Simulation summary

Q: What does DFT-r2SCAN give for Al2Hf in Fd-3m?
A: The net magnetization is 0.00 μ_B/atom.

Q: What does DFT-r2SCAN give for CeNi2Al5 in Immm?
A: The incompressibility is 100 GPa.

Q: What does r2SCAN+rVV10 give for Nb6PbCs2Cl18 in R-3?
A: The incompressibility is 27 GPa.

Q: What does DFT-r2SCAN give for Bi2LaO4I in P4/mmm?
A: The net magnetization is 0.00 μ_B/atom.

Q: What does r2SCANh give for PbHg7Mg8Si16As32 in I-4?
A: The calculated electronic band gap Eg with SOC included is 0.66 eV, the density is 5.08 g/cm³ and the E_compound − E_competing phases is 27 meV per atom.

Q: What does r2SCANh give for a neutral missing nitrogen atom (V_N) in TaZn2N3 in Cmc21 (N-rich regime)?
A: The E_form is 3.50 eV.

Q: What does r2SCAN+U give for Ni2V4O9 in Cc (remark: the magnetic order is undecided)?
A: The net magnetization is 0.13 μ_B/atom.

Task: estimate the DFT-r2SCAN result for Ti10GeSb6 in P-31m.
Answer: incompressibility 123 GPa

Q: What does r2SCAN+rVV10, against HSE06's band edges give for hydrogen at an interstitial site (H_i) in Ga2Ca5As6 in Pbam?
A: The defect formation energy of interstitial hydrogen in the +1 charge state for EF at the top of the valence band is 1.21 eV.

Q: What does r2SCAN+rVV10 give for Ni4ZrAs2 in P42/mnm (remark: the magnetic order is undecided)?
A: The maximum on-site magnetic moment is 0.12 μ_B, the volume magnetization μ0M is 0.07 T, the modulus of the electron spin polarization P(EF) is 9 % and the energy by which FM order is favored over the best competing order is 1 meV per magnetic atom.

Q: What does DFT-HSE06 give for ordered AgGa0.5Al0.5S2 in I-4?
A: The calculated bandgap is 2.74 eV.

Q: What does DFT-HSE06 give for Al15Mg8CuO32 in R-3m?
A: The calculated bandgap is 3.24 eV.

Task: estimate the DFT-r2SCAN result for IrLa6O12 in R-3.
Answer: calculated bandgap 1.16 eV

Task: estimate the r2SCAN+rVV10 result for a (312) slab of Zn2MgTe2S in Imm2.
Answer: surface formation energy 0.51 J/m^2

Q: What does DFT-r2SCAN give for beta-Zn2BaP2?
A: The degree of elongation of the equilibrium particle shape is 1, the flatness of the minimum-surface-energy crystal shape is 1.308, the ⟨γ⟩_Wulff is 0.55 J/m^2, the E_f of a 5 nm nanoparticle is -0.720 eV atom⁻¹ and the Wulff crystal sphericity is 0.87.

Q: What does r2SCAN+rVV10 give for a neutral missing magnesium atom (V_Mg) in half-Heusler MgLiSb?
A: The total magnetic moment difference (cell with one vacancy minus perfect cell) is 0.00 μ_B.

Task: estimate the DFT-r2SCAN result for hydrogen at an interstitial site (H_i) in Ti5Si2Sb in I4/mcm.
Answer: single-atom hydrogen binding energy in the host 1.21 eV, relaxation volume of one H interstitial 0.2 Å³ and M_tot(host cell + one H atom) − M_tot(host cell) 0.00 μ_B

Task: estimate the DFT-r2SCAN result for a (010) slab of In2PtBa in Cmcm.
Answer: surface formation energy 0.61 J/m^2

Q: What does DFT-r2SCAN give for a (001) slab of Al3CuAs2Te2 in P-4m2 (remark: may be polar)?
A: The surface formation energy is 1.03 J/m^2.

Task: estimate the DFT-r2SCAN result for a (0001) slab of SnCuDy in P63mc.
Answer: surface formation energy 1.53 J/m^2

Task: estimate the DFT-r2SCAN result for Au2Ag2Pd in C2/m.
Answer: incompressibility 138 GPa

Task: estimate the HSE06, as a correction to r2SCAN result for the (001) surface of Sr2P2O7 in P-1 (against: GaN) (remark: from the mean of two faces 0.4 eV apart).
Answer: ionization energy I from DFT-HSE06 7.06 eV and depth of the HSE06 conduction band minimum below the vacuum level 0.03 eV

Task: estimate the RPBE result for a (010) slab of Al5Cu2Y in Immm (slab: large).
Answer: adsorption energy of atomic chlorine at the GGA-RPBE level -1.45 eV

Task: estimate the the study of a defect (r2SCAN, against HSE06's band edges) result for gallium replacing tellurium (Ga_Te) in TeSeO4 in Ima2.
Answer: defect formation energy at mid-gap under the most favorable growth conditions 0.57 eV and mid-gap defect formation energy minimised over sites and allowed chemical potentials 0.57 eV

Q: What does DFT-HSE06 give for CdCu2GeSe3S in Cm?
A: The volume per atom is 22.5 Å^3/atom.

Q: What does DFT-r2SCAN give for a (011) slab of Mo3Nb4Ti in Pmmm?
A: The surface formation energy is 2.72 J/m^2.

Q: What does SCAN give for magnesium dimolybdate in P21/c?
A: The density is 3.49 g/cm³.

Task: estimate the DFT-r2SCAN result for the (111) surface of Zn16Si16CSb31 in C2.
Answer: surface formation energy 0.66 J/m^2

Q: What does DFT-HSE06 give for CrSeCl in Pmmn?
A: The calculated smallest direct band-gap energy Eg,dir is 1.27 eV.

Q: What does r2SCAN+U give for MnLi2GeO4 in Pmn21?
A: The formation energy is -2.18 eV atom⁻¹.

Task: estimate the DFT-HSE06 result for Be2CdSe3 in Cmc21.
Answer: net magnetization 0.00 μ_B/atom

Task: estimate the r2SCAN+U result for Fe8O9 in P-1.
Answer: density 5.47 g/cm³ and E_compound − E_competing phases 46 meV per atom